gaseous WO2Br2, name: dibromodioxotungsten / ωB97X-D3(BJ) / distance from central W to ligand O: 1.687 Å / distance from central W to ligand Br: 2.394 Å / bond angle ∠(Br–W–Br): 113 ° / bond angle ∠(Br–W–O): 109 ° / bond angle ∠(O–W–O): 107 °
second transition state of W-O bond breaking during aqueous etching of WO3 with HF (modeled by the WO2(OH)-OWO2OH cluster), 3 further explicit waters, etchant at 1 mol/L, a path on which the metal first binds the new group; at this point: W-O breaks / B3LYP-D4/C-PCM / tungsten–oxygen separation along the bond to the leaving group: 3.068 Å / magnitude of the imaginary vibrational frequency: 82 1/cm
gaseous W(OH)3⁺, singlet, cation of: trihydroxotungsten / ωB97X-D3(BJ) / distance from central W to ligand O: 1.779 Å / bond angle ∠(O–W–O): 120 °
gaseous WO3, name: tungsten trioxide / ωB97X-D3(BJ) / distance from central W to ligand O: 1.714 Å / bond angle ∠(O–W–O): 109 °
gas-phase reaction WF6 + Si(OCH3)(OSiH3)3 → W(CH3O)F5 + SiF(OSiH3)3, second reactant: a molecular model of a methoxy group; surface modeled: silica / ωB97X-D3(BJ) / r(W–O) for the bond formed in the first product: 1.81 Å / W–O Mayer bond order in the first product (new bond): 1.31 / Hirshfeld charge of W in the first product: 0.94 e / length of the new silicon–fluorine bond in the second reaction product: 1.58 Å / Mayer bond order (MBO) of the newly formed Si–F bond in the second product: 1.22 / q(Si) (Hirshfeld, reaction site, second product): 0.63 e
gaseous WO2H, name: hydridodioxotungsten / ωB97X-D3(BJ) / distance from central W to ligand O: 1.694 Å / W–H separation: 1.737 Å / bond angle ∠(H–W–O): 110 ° / bond angle ∠(O–W–O): 111 °
gaseous WOCl4(SMe2) / PBE0-D3(BJ) / d(W-O), centre to ligand: 1.670 Å / smallest W-Cl interatomic distance, central atom to ligand: 2.290 Å / longest W–Cl distance from central atom to ligand: 2.311 Å / d(W-S), centre to ligand: 2.885 Å / intrinsic atomic orbital partial charge on the central tungsten: 1.50 e / q(W) of the central atom from Bader analysis: 2.67 e
gaseous WOS2, name: oxodisulfidotungsten / ωB97X-D3(BJ) / W–O separation: 1.695 Å / distance from central W to ligand S: 2.126 Å / bond angle ∠(O–W–S): 109 ° / bond angle ∠(S–W–S): 109 °
gaseous WO2F⁻, singlet, anion of: fluorodioxotungsten / ωB97X-D3(BJ) / distance from central W to ligand O: 1.729 Å / W–F separation: 1.910 Å / bond angle ∠(F–W–O): 123 ° / bond angle ∠(O–W–O): 114 °
gaseous WO2(NMe2)⁺, singlet, cation of: (dimethylamido)dioxotungsten / ωB97X-D3(BJ) / distance from central W to ligand O: 1.684 Å / W–N separation: 1.877 Å / bond angle ∠(N–W–O): 105 ° / bond angle ∠(O–W–O): 109 °
the second intermediate in the aqueous cleavage of the W-O bond of WO2(OH)-OWO2OH (a cluster model of WO3) by HF2⁻ with NH4⁺, 3 further explicit waters, etchant at 1 mol/L, its parts already together, a path on which the metal first binds the new group; at this point: with the bond whole and a new group other than water on the metal / B3LYP-D4/C-PCM / tungsten–oxygen separation along the bond to the leaving group: 1.937 Å
gaseous WO(NH2)2⁻, doublet, anion of: diamidooxotungsten / ωB97X-D3(BJ) / W–O separation: 1.721 Å / distance from central W to ligand N: 2.012 Å / bond angle ∠(N–W–N): 121 ° / smallest ∠(N–W–O): 119 ° / widest angle at tungsten between W–N and W–O bonds: 120 °